Simulation summary

formula  system  functional  remark  thermochemical threshold at 0 K [eV]
EI fragmentation Pt(CO)2(NH3) + e⁻ → [CO]⁺ + Pt(CO)(NH3) + 2e⁻ (gas phase)  -  ωB97M-V//ωB97X-D3(BJ)  not checked against measurements  14.79
gas-phase dissociative electron attachment e⁻ + MgEt(NH2) → Mg(NH2)⁻ + C2H5  -  B2GP-PLYP-D3(BJ)//ωB97X-D3(BJ)  not checked against measurements  1.39
gas-phase ion-pair formation e⁻ + n-C3F7OCH3 → C2F5⁻ + CH3OCF2⁺ + e⁻  parent molecule: heptafluoropropyl methyl ether  r2SCAN-D4//ωB97X-D3(BJ)  not checked against measurements  9.23
gas-phase ion-pair formation e⁻ + SnF4(PMe3) → SnF4⁻ + PMe3⁺ + e⁻  -  r2SCAN-D4//ωB97X-D3(BJ)  not checked against measurements  6.49
electron-impact cracking of RhCl2(OH) gas to RhCl2⁺ + OH + 2e⁻  -  B2GP-PLYP-D3(BJ)//ωB97X-D3(BJ)  not checked against measurements; a ground state's spin is unsure  12.31
gas-phase ion-pair formation e⁻ + HfCpF2 → HfF2⁺ + Cp⁻ + e⁻  -  B2GP-PLYP-D3(BJ)//ωB97X-D3(BJ)  not checked against measurements  10.28
the gas-phase dissociative ionization e⁻ + As(OH)3 → As(OH)2 + OH⁺ + 2 e⁻  -  PBE0-D3(BJ)//ωB97X-D3(BJ)  not checked against measurements  16.73
gas-phase dissociative ionization e⁻ + InMe2(NSi2H6) → InMe2 + NSi2H6⁺ (rearranged) + 2 e⁻  -  ωB97M-V//ωB97X-D3(BJ)  not checked against measurements  9.44
Ni(OAc)⁺ + OAc⁻ channel in the electron-impact ion-pair dissociation of gas-phase Ni(OAc)2  -  r2SCAN-D4//ωB97X-D3(BJ)  not checked against measurements; a ground state's spin is unsure  9.03
gas-phase dissociative attachment (e + MoF5(SH) → SH⁻ + MoF5)  -  r2SCAN-D4//ωB97X-D3(BJ)  not checked against measurements  -0.54
gas-phase dissociative ionization e⁻ + IrCp(PF3) → IrCp + PF3⁺ + 2 e⁻  -  B2GP-PLYP-D3(BJ)//ωB97X-D3(BJ)  not checked against measurements; a ground state's spin is unsure  14.27
the gas-phase ion-pair formation e⁻ + SiHCl2 → SiHCl⁺ + Cl⁻ + e⁻  -  PBE0-D3(BJ)//ωB97X-D3(BJ)  not checked against measurements  9.00
gas-phase dissociative attachment (e + B(OH)2 → OH⁻ + B(OH))  -  PBE0-D3(BJ)//ωB97X-D3(BJ)  not checked against measurements  2.80
gas-phase dissociative electron attachment e⁻ + Me2S2 → CH3SS⁻ + CH3  parent molecule: dimethyl disulfide  PBE0-D3(BJ)//ωB97X-D3(BJ)  not checked against measurements  0.83
gas-phase negative-ion formation process RhO + e⁻ → O⁻ + Rh  -  B2GP-PLYP-D3(BJ)//ωB97X-D3(BJ)  not checked against measurements; a ground state's spin is unsure; an atom's spin-orbit lowering may be too small  2.89
electron-attachment-induced fragmentation of gaseous Si(NCO) into NCO⁻ and a neutral silicon atom  -  CCSD(T)//ωB97X-D3(BJ)  not checked against measurements  1.05